Simulation summary

r2SCAN predicts that a SnCoY(0 0 1) slab (space group Pnma, #62) (Y termination above Sn) has a moment within spheres of topmost atoms (Co) of 1.63 μB.

r2SCAN predicts that a SnMnCa(1 0 0) slab (space group P4/nmm, #129) (half a layer of SnMnCa termination above SnMnCa) has a moment within spheres of topmost atoms (Mn) of 3.93 μB.